First-principles data

Compound, Symmetry, Case, Method, Theoretical electronic band gap [eV]
NbSi3C2Ge2, Amm2, at 2.5 GPa, DFT-PBEsol, 0.00